Simulation summary

Cr4 Ge1 O18 Ti5 [P1] by derived from displacements and Berry phases for the dielectric response (r2SCAN+U) -> lowest polar phonon frequency 146 cm⁻¹
LiGa2Al3O8 (lithium gallium aluminum oxide) [P4332], (2 1 0) surface by r²SCAN -> surface formation energy 1.9 J/m2
InGaSe2 (indium gallium selenide) [P-6m2], (10-13) surface by r2SCAN+rVV10 -> surface formation energy 0.6 J/m2
YTe [Cmcm] by r²SCAN -> largest atom-resolved magnetic moment 0.45 Bohr magnetons, saturation magnetization 0.00 T, absolute spin polarisation at the Fermi level 0.00 %, energy by which FM order is favored over the best competing order -6 meV per magnetic atom
HfSn2S4 (hafnium tin sulfide) [C2/m], (0 0 1) surface by r2SCAN+rVV10 -> IP 5.4 eV
Bi1 Ni1 O21 Pb6 Si6 Tl1 [R3c] by r²SCAN -> shear modulus of elasticity 29 GPa, modulus of elasticity in tension 72 GPa
Cs2LiAs7 (cesium lithium arsenide) [R3m], (10-14) surface by r2SCAN+rVV10 (remark: perhaps lowered by a distortion) -> surface formation energy 0.2 J/m2
Al2SiTe [I-42d] by HSE06+D3 -> static ε_r 11